Simulation summary

At the r2SCAN+SOC level, Ag2ZnPt (P4mm) (lattice parameters set to PtAuAg2 values) shows a DOS within ~0.2 eV of EF of 0.283 states/eV per atom and a Fermi-surface average of vF of 10.18 10⁵ m/s.
At the GGA-PBEsol level, CdPb2TeO6 (Fm-3m) shows an electron band mass of 0.33 mₑ.
At the LDA level, Zr2Hf2O (P4/mmm) shows a calculated band gap of 0.00 eV.
According to GGA-PBEsol, LiTlCl2 (Cmcm) (remark: without LO-TO splitting) has a highest optical phonon frequency at Γ of 369 cm⁻¹.
At the r²SCAN level, Y2SiSe (R-3m) shows a volume per atom of 24.9 Å³/atom.
According to GGA-PBEsol, Au5InP (P4/mmm) has a softest optical mode frequency at q = 0 (negative if unstable) of 41.37 cm⁻¹, an ab-plane electron-phonon resistivity at room temperature of 28.54 μΩ·cm, a 300 K lattice-scattering resistivity along c of 39.88 μΩ·cm, a λ of 0.972 and a mean free path le of conduction electrons at room temperature of 4.236 nm.
At the HSE level, AgNiAu3Sn (R3m) shows a calculated band gap of 0.00 eV.
According to r²SCAN, Sr2CN2F2 (P-3m1) has an electron band mass of 0.61 mₑ.
According to RPA@PBEsol, AuAgTi (I4mm) (remark: doubtful: it includes the strain energy of another functional's geometry) has a formation energy from the elements of -0.24 eV atom⁻¹.
At the GGA-PBEsol level, Al2LaC2 (P-3m1) shows a compression modulus of 144 GPa.
According to WC, NaBiSn2O6 (R3) has a hole effective mass (harmonic mean over directions) of 1.708 mₑ.
According to optPBE-vdW, Nb3Pd (Pm-3n) has a formation energy from the elements of -0.15 eV atom⁻¹.